First-principles data

[transition-state theory on r2SCAN+rVV10] clean molybdenum (110) surface, bis(acetylacetonato)dioxomolybdenum adsorbed on a full inhibitor layer of aniline (bound by aniline → C6H6N* + ½ H2; 2.6 per nm²), less one molecule per cell,, 1.54 nm² periodic slab model (remark: not checked against measurements; with estimated vibrations): Arrhenius activation energy for molecular desorption (250 °C) = 5.55 eV, log₁₀ of the Arrhenius prefactor for desorption of the intact molecule, in s⁻¹, at 250 °C = 22.2, log10 of the first-order rate constant for molecular desorption in s⁻¹ at 150 °C = -43.9, log10 of the first-order rate constant for molecular desorption in s⁻¹ at 250 °C = -31.3, log10 of the first-order rate constant for molecular desorption in s⁻¹ at 350 °C = -22.7
[HSE06] wurtzite gallium mononitride, Ca replacing Ga, most stable geometry for each charge state (remark: not checked against measurements): acceptor ionization energy (0/−) = 0.51 eV, pressure coefficient of ε(0/-1) − EV = -1 meV/GPa, pressure coefficient of EC − ε(0/-1) = 39 meV/GPa [lab value: GaN (P63mc): defect level above the valence band 169 meV (for Ca, acceptor activation energy)]
[HSE06 on r2SCAN geometries] low-density a-InGaZnO4 (ρ = 5.53 g/cm³), In atom (bonded to 5 O at 2.07 to 2.19 Å), melt-quench model no. 3, without defects (remark: such values missed their lab check, which had only other elements; a learned potential made the glass): ¹¹⁵In NQCC (C_Q) = 205 MHz
[PBE0-D3(BJ)//ωB97X-D3(BJ)] gas-phase dissociative electron attachment e⁻ + ReO2(NMe2) → ReO(NMe2) + O⁻ (remark: not checked against measurements): thermodynamic threshold (T = 0 K) = 5.78 eV
[HSE06 (partly with r2SCAN force constants) + T-matrix and Boltzmann transport] zinc-blende indium monophosphide, O replacing P, zero net charge, N↑ − N↓ = 1 (remark: the same calculation in r2SCAN missed its lab check; leaves out scattering by the defect's spin or reorientation): concentration of defects at which the phonon thermal conductivity at room temperature falls by 10% = 1.7e+19 per cm³, concentration of defects at which the phonon thermal conductivity at room temperature falls by 50% = 2.6e+20 per cm³
[PBE0-D3(BJ)/SMD//B3LYP-D4 with no outer waters] aqueous conversion of [Ga(C6H4O2)2(H2O)]⁻ (trigonal bipyramidal, singlet, ligand bound by 4 phenolic O) to [Ga(C6H4O2)2(H2O)2]⁻ (octahedral, singlet, ligand bound by 4 phenolic O), balanced by liquid water; ligand, in any protonation state: catecholate (remark: not checked against measurements): standard Gibbs energy change at 25 °C = 10.0 kJ/mol
[r2SCAN with HSE06 band edges + a hydrogenic model with r2SCAN's band mass] 3C-carborundum, Zn interstitial (remark: a lower state may be missing): trap level Et − Ev (2+/+) = 2.06 eV, trap depth Ec − Et (2+/+) = 0.17 eV, trap level Et − Ev (+/0) = 2.19 eV, donor ionization energy (+/0) = 0.04 eV
[rev-vdW-DF2] Al(CH3CH(CH2)CH3)Br2* → AlBr2* + CH3CH(CH2)CH3* on Al3Sc(111) (mixed Al/Sc termination) (remark: this method puts whole depositions too far uphill): energy change of the surface reaction, each species adsorbed on its own = 0.39 eV
[B2GP-PLYP-D3(BJ)//ωB97X-D3(BJ)] dissociative (e,2e) reaction of gas-phase WSF4 leading to neutral WF4 and the S⁺ ion (remark: not checked against measurements): thermodynamic threshold (T = 0 K) = 15.39 eV
[r2SCAN] amorphous In-Ga-Zn oxide (In:Ga:Zn = 3:1:1), 13 O atoms (those within 4 Å of the defect) at interstitial H (charge -1; as H on metal; nearest metals In at 1.8 Å, Ga at 1.8 Å, In at 3.1 Å, Ga at 3.1 Å and In at 3.4 Å) (remark: not checked against measurements; a learned potential made the glass; usually not the lowest form at this charge; without the cell's charged background, about 0.2 eV higher per unit of positive charge): mean initial-state O 1s core-level shift (CLS) in binding energy vs. the same atoms without the defect = -0.27 eV
[transition-state theory on rev-vdW-DF2 with r2SCAN+rVV10's prefactor] isolated Co adatom on Cl-terminated Si(100)-(2×1) (one Cl per dimer atom) (remark: the same calculation in r2SCAN+rVV10 missed its lab check on barriers; it lies within the top layers, so is no ordinary adatom; functionals disagree on its spin): k_hop per path along the easiest direction (T = 25 °C) = 7.9e-12 s⁻¹, k_hop per path along the easiest direction (T = 100 °C) = 5.6e-07 s⁻¹, k_hop per path along the easiest direction (T = 250 °C) = 0.19 s⁻¹, k_hop per path along the easiest direction (T = 400 °C) = 220 s⁻¹
[r2SCAN + one-dimensional multiphonon theory with HSE06 coupling] zinc-blende GaP in F-43m, Au on Ga's site, net spin 2 μB at charge 0 and 1 μB at charge -1 (remark: the spin is unsure; from an extrapolated curve; other routes probably dominate; such values missed their lab check badly, and real capture can be far faster): direct MPE hole capture cross section at room temperature (initial charge -1) = 4.4e-16 cm²
[r2SCAN+rVV10 + transition-state theory with a kT/h prefactor] threefold-coordinated Ge atom with one dangling bond and three Ge neighbours, near the interface between SiO2 and Ge(001), 0.7 Å into the Ge from interface 1, total charge 0, reaction: Ge• + HF → Ge-F + H (remark: one path at one site in one model; the released atom ends up bonded, not free; an end point may not be fully relaxed; not checked against measurements): log₁₀ of the forward reaction rate (s⁻¹) including zero-point energy at 125 °C = -6.9, log₁₀ of the forward reaction rate (s⁻¹) including zero-point energy at 400 °C = 1.4, log10 of the ZPE-corrected reverse rate constant in s⁻¹ at 125 °C = -0.8, log10 of the ZPE-corrected reverse rate constant in s⁻¹ at 400 °C = 5.1
[LAK + Boltzmann transport] clean, flat Al-terminated P6322-Al5W(0001) surface, (1×1) slab (remark: the same calculation in r2SCAN missed its lab check on pure metals): diffuse scattering fraction 1 - p (0 for specular scattering) = 0.008, thickness-normalized surface resistivity contribution, Δρ·t per surface, thick film = 0.34 μΩ cm nm, diffuse scattering fraction 1 - p before relaxation (0 for specular scattering) = 0.015, slope of film resistivity versus inverse thickness per surface, thick-film limit, if surface scattering were fully diffuse = 41.60 μΩ cm nm
[r2SCAN-D4/SMD//B3LYP-D4] the aqueous cleavage of the Ge-Si bond of GeH3-SiH3 (a cluster model of SiGe) by HF2⁻, 3 further explicit waters, etchant at 1 mol/L, direct path with no adduct (remark: this method missed its lab check; ωB97M-V's barriers for Ge and SiGe are far above those from measured etch rates): ΔG‡ at 25 °C (maximum rise in G from the reactants or any prior minimum) = 159.5 kJ/mol, log10 of the pseudo-first-order Eyring rate constant per bond in s⁻¹ at 25 °C and 1 mol/L etchant = -15.2
[LAK + Boltzmann transport with a constant relaxation time] Cu2SrSb2 in P4/nmm, No. 129, cell and coordinates from the r²SCAN meta-GGA (remark: the same calculation in r2SCAN missed its lab check on Hall coefficients for a constant mean free path; so anisotropic that a polycrystal's value can lie far from the mean): normal Hall coefficient at 295 K (low field along a, negative for n-type conduction) = 5.84 ×10⁻¹⁰ m³/C, 295 K low-field ordinary Hall coefficient (B along c, electrons negative, holes positive) = 1.38 ×10⁻¹⁰ m³/C, ordinary Hall effect (OHE) coefficient averaged over orientations at 295 K (weak field, negative for electrons) = 4.36 ×10⁻¹⁰ m³/C